Calculated properties

Within DFT (PBEsol), Ca2Co3O8 (space group C2/m) is found to have a modulus of elasticity in shear of 56 GPa and an elastic modulus (E) of 150 GPa. Sc4GeTe3 (space group Pm-3m) was studied in r2SCAN+rVV10, where its modulus of elasticity in shear equals 44 GPa and its elastic modulus (E) equals 111 GPa. Lu24Cu7CoO48 (space group P-1) was studied in r2SCAN+U, where its modulus of elasticity in shear equals 76 GPa and its elastic modulus (E) equals 197 GPa. Within r2SCAN+rVV10, Ag6HgSiSe6 (space group Pmn21) is found to have a modulus of elasticity in shear of 13 GPa and an elastic modulus (E) of 36 GPa. Within DFT (r2SCAN), SrSnTeO6 (space group P312) is found to have a modulus of elasticity in shear of 48 GPa and an elastic modulus (E) of 124 GPa. Within DFT (r2SCAN), Zr2Se2S (space group C2/m) is found to have a modulus of elasticity in shear of 44 GPa and an elastic modulus (E) of 111 GPa. In the lab, Nb5Si3 (I4/mcm) shows a Young's modulus of 330 GPa. Within DFT (r2SCAN), Nb5Si3 (space group I4/mcm) is found to have a modulus of elasticity in shear of 113 GPa and an elastic modulus (E) of 285 GPa. Within DFT (r2SCAN), Ce2Ni5B4 (space group C2/m) is found to have a modulus of elasticity in shear of 68 GPa and an elastic modulus (E) of 177 GPa. MgGe4V2O12 (space group P1) was studied in r2SCAN+U, where its modulus of elasticity in shear equals 46 GPa and its elastic modulus (E) equals 120 GPa. WNiB2 (space group Pnma) was studied in DFT (r2SCAN), where its modulus of elasticity in shear equals 169 GPa and its elastic modulus (E) equals 432 GPa. Within DFT (r2SCAN), Y3Sb2Se (space group Immm) is found to have a modulus of elasticity in shear of 43 GPa and an elastic modulus (E) of 107 GPa. Within DFT (r2SCAN), NbGaGe (space group Fdd2) is found to have a modulus of elasticity in shear of 102 GPa and an elastic modulus (E) of 249 GPa. Within DFT (r2SCAN), Mg17InAl11 (space group Cm) is found to have a modulus of elasticity in shear of 26 GPa and an elastic modulus (E) of 67 GPa. ScPd6Sn (space group Fm-3m) was studied in DFT (r2SCAN), where its modulus of elasticity in shear equals 63 GPa and its elastic modulus (E) equals 168 GPa. BaMgNi2 (space group Pmma) was studied in DFT (r2SCAN), where its modulus of elasticity in shear equals 22 GPa and its elastic modulus (E) equals 55 GPa. NbTe4 (space group P4/mcc) was studied in DFT (r2SCAN), where its modulus of elasticity in shear equals 24 GPa and its elastic modulus (E) equals 61 GPa.